Calculated properties

B₅P₂AsSb₂ (space group R3m), (112̄0) surface plane, thickness t = 3.4 Å | DFT (r2SCAN) | calculated band gap 1.6 eV
Sc6BiSe3 (space group P21/m) | optB88-vdW | calculated band gap 0.0 eV
TaGeTe4 (space group Cmc21), sheet, 1 layer | r²SCAN+D3(BJ) | calculated band gap 0.0 eV
Al8As3PSb4 (space group C2) | GW (G0W0 from r²SCAN) | calculated band gap 1.8 eV
CaMnIrGe₂ (space group I4̄m2), (100) surface plane, thickness t = 4.0 Å | PBEsol+DMFT | calculated band gap 0.0 eV
RbLiRhF₆ (space group P312), (112̄0) surface plane, thickness t = 7.9 Å | hybrid DFT (HSE06) | calculated band gap 0.8 eV
TaWNi12Ga2 (space group I4/mmm) | OFR2 | calculated band gap 0.0 eV
BaFeN₃ (space group C2/m), (010) surface plane, thickness t = 8.9 Å | DFT (r2SCAN) | calculated band gap 0.0 eV
Pt3Au (space group Pmmm), (110) surface, 6.9 Å film | DFT (r2SCAN) | calculated band gap 0.0 eV
Ac₂S₂Te (space group P3̄m1) | TASK | calculated band gap 3.6 eV
SrLaIr₂Ge₄ (space group Amm2), (010) surface plane, thickness t = 6.6 Å | optB88-vdW | calculated band gap 0.0 eV
ScNb₂Si₂ (space group P4/mbm) | HISS | calculated band gap 0.0 eV
CaPt₂AlSi (space group P4/nmm), (100) surface plane, thickness t = 12.4 Å | N12 | calculated band gap 0.0 eV
ordered Cd₀.₈Zn₀.₂Se (space group I4̄) | B1WC | calculated band gap 1.5 eV
Bi₂Te₂Se (space group P2₁/m), (100) surface plane, thickness t = 12.3 Å | hybrid DFT (HSE06) | calculated band gap 0.9 eV [experiment: bulk Bi2Te2Se (R-3m): band gap = 0.3 eV]
RuIrCuAl (space group P4mm), (110) surface plane, thickness t = 8.1 Å | HISS+SOC | calculated band gap 0.0 eV
FrRbCu2Te2 (space group Cm) | hybrid DFT (HSE06) | calculated band gap 1.2 eV
Al₆AsN₅ (space group P31m) | SG4 | calculated band gap 2.7 eV
Ru2RhAl3 (space group P4/mmm), (110) surface, 8.4 Å film | WC | calculated band gap 0.0 eV
BiSbS₃ (space group C2/m) | rev-vdW-DF2 | calculated band gap 0.5 eV
Al5P2As2Sb (space group Cm), (010) surface, 8.0 Å film | WC | calculated band gap 1.1 eV
Ti4C3Bi (space group R-3m) | hybrid DFT (HSE06) | calculated band gap 0.0 eV
Sn₃Si₄C₃ (space group Cm) | DFT-PBEsol | calculated band gap 0.0 eV
TiTaW₂ (space group F4̄3m), (110) surface plane, thickness t = 4.5 Å | HSE12s+SOC | calculated band gap 0.0 eV
HfPd₄Zn₅ (space group P4/mmm), (110) surface plane, thickness t = 4.4 Å | HISS | calculated band gap 0.0 eV
ZnSbI (space group P2₁/m) | HSE06+D3(BJ) | calculated band gap 1.1 eV
Sr₂IrO₃ (space group Immm), (100) surface plane, thickness t = 3.6 Å | HSEsol | calculated band gap 0.0 eV
HfW2O8 (space group P-3m1), sheet, 3 layers | HSE06+D3 | calculated band gap 5.3 eV
BaYPt₂ (space group P4/mmm), (110) surface plane, thickness t = 7.5 Å | hybrid DFT (HSE06) | calculated band gap 0.0 eV
GaAlAsSb (space group Pmm2), (010) surface, 18.8 Å film | hybrid DFT (HSE06) | calculated band gap 1.1 eV
SrAuP (space group Cmc21) | hybrid DFT (HSE06) | calculated band gap 0.6 eV
HfWTi₂O₈ (space group Cmmm) | PBEsol+DMFT | calculated band gap 0.0 eV